DFT results

crystal, system, theory, total charge on the outer waters from IAO population analysis [e]
TeO(C2O4)(OH)4²⁻ ion in water solution, "octahedral, singlet, ligand bound by 1 carboxyl O; ligand, in any protonation state: oxalate", ωB97M-V/SMD//B3LYP-D4 with 12 explicit outer waters, -0.50
[Pt(NH3)(OH)4(H2O)] dissolved in water, S = 0 state in an octahedral environment, ωB97M-V/SMD//B3LYP-D4 with 12 explicit outer waters, -0.23
[Hg(C2H4NO2)2] dissolved in water, "seesaw, singlet, ligand bound by 2 amine N and 2 carboxyl O; ligand, in any protonation state: glycinate", ωB97M-V/SMD//B3LYP-D4 with 12 explicit outer waters, -0.15
aqueous species Ce(H2PO2)(H2O)7²⁺, "dodecahedral, doublet, ligand bound by 1 O; ligand, in any protonation state: hypophosphite", ωB97M-V/SMD//B3LYP-D4 with 12 explicit outer waters, 0.42
aqueous [As(PO4)(OH)2]²⁻, "trigonal pyramidal, singlet, ligand bound by 1 phosphoryl O; ligand, in any protonation state: phosphate", ωB97M-V/SMD//B3LYP-D4 with 12 explicit outer waters, -0.68
Ba(C2H7O7P2)(H2O)6⁺ (aq), "dodecahedral, singlet, ligand bound by 2 phosphoryl O, protonated at alcohol O and phosphoryl O ×3; ligand, in any protonation state: 1-hydroxyethane-1,1-diphosphonate", ωB97M-V/SMD//B3LYP-D4 with 12 explicit outer waters, 0.33
[TiF3(OH)(H2O)2]⁻ in aqueous solution, "octahedral, spin multiplicity 2", ωB97M-V/SMD//B3LYP-D4 with 12 explicit outer waters, -0.15